DFT results

KIrS₂ (space group P-3m1)
functional: GGA-PBEsol
remark: without LO-TO splitting
highest zone-center phonon frequency: 345 cm-1

Cs₃OI (space group Pm-3m), at the lattice parameters of Rb₃OI
functional: SevenNet-0 (machine-learned potential)
remark: without LO-TO splitting
highest zone-center phonon frequency: 158 cm-1